First-principles data

Compound & Symmetry & Theory & Result \\
\hline
ordered Ge0.4375Si0.5625 & P1, no. 1 & r²SCAN shifted to the HSE06 gap & refractive index n at 37° from [010] (λ = 589 nm) 4.12; RI at 589 nm (37° from the c axis) 4.13; n (λ = 589 nm, E at 48° to a) 4.14 \\
neodymium aluminum oxide perovskite & R-3c, no. 167 & r2SCAN meta-GGA & bulk modulus K 207 GPa \\
CeTlNaF6 & P-31c, no. 163 & r²SCAN with spin–orbit coupling & magnitude of the valence-band spin splitting 0.00 meV; α (VB spin splitting) 0.00 eV Å; spin splitting ΔCB 0.00 meV; spin-splitting coefficient αCB 0.00 eV Å \\
MnCaLiF6 & C2/c, no. 15 & r²SCAN+U & Js 0.42 T \\
V2MnBaO8 & P-3, no. 147 & r²SCAN+U & bulk modulus K 40 GPa \\
KBaAuS2 & P2/c & r2SCAN meta-GGA & r2SCAN Eg w/o SOC 2.56 eV \\
Ga7Hf & Fm-3m, no. 225 & r2SCAN meta-GGA & lightness in the CIE L*a*b* color space 90; CIELAB a* (+ red, − green) 3; b* 2; chroma C* 4 \\
PtMoVTi & F-43m, no. 216 & r²SCAN with spin–orbit coupling & spin contribution to the magnetization 0.19 T \\
ZrPt2Ba3O9 & P63/mmc, no. 194 & r2SCAN meta-GGA & calculated Eg^dir 2.38 eV; bandgap calculated with spin–orbit coupling (SOC) 2.22 eV \\
Au2Ag3Ca2 & C2/m, no. 12 & r2SCAN meta-GGA & lightness in the CIE L*a*b* color space 83; CIELAB a* (+ red, − green) 0.00; b* 3; chroma C* 3 \\
PdNb3Ti2 & P-1, no. 2 & r2SCAN meta-GGA & plasma frequency 3.24 eV; rms Fermi velocity ⟨v_F²⟩^(1/2) 2.80 ×10⁵ m/s; ρ0λ product 14.4 ×10⁻¹⁶ Ω m²; smallest principal plasma frequency 2.60 eV; highest plasma frequency ωp in any direction 3.60 eV; product of bulk resistivity and mean free path (ρ0λ) along the optimal axis 12.2 ×10⁻¹⁶ Ω m² \\
PtRh3Ru3 & P63/m, no. 176 & r2SCAN meta-GGA & Ru 4d PDOS per atom integrated over occupied states 7.1; centroid of the occupied Ru 4d PDOS (EF = 0) -3.28 eV; Rh 4d PDOS per atom integrated over occupied states 8.1; centroid of the occupied Rh 4d PDOS (EF = 0) -3.30 eV; Pt 5d PDOS per atom integrated over occupied states 8.7; centroid of the occupied Pt 5d PDOS (EF = 0) -4.59 eV \\
Mo5Hg2O16 & P2/c, no. 13 & r2SCAN meta-GGA & hole effective mass at 4° from the normal to the bc plane 2.4 m₀; hole effective mass along the b axis 2.8 m₀; hole effective mass at 4° from the c axis 10 m₀ \\
BaCuB2O5 & C2 & r2SCAN meta-GGA & Ba 5p PDOS per atom integrated over occupied states 5.9; occupied Ba 5p band center relative to the valence band maximum -11.11 eV; Cu 3d PDOS per atom integrated over occupied states 9.2; occupied Cu 3d band center relative to the valence band maximum -1.83 eV; B 2p PDOS per atom integrated over occupied states 1.1; occupied B 2p band center relative to the valence band maximum -5.36 eV \\
In4ZrMg3 & I4/mmm, no. 139 & r2SCAN meta-GGA & wavelength of the dip in R(λ) 660 nm; dip reflectivity R_dip 61 % \\
TlReO2F4 & P-421m & HSE06 hybrid DFT & calculated Eg^dir 3.89 eV; bandgap calculated with spin–orbit coupling (SOC) 3.70 eV; calculated smallest same-k valence-to-conduction gap with SOC 3.73 eV \\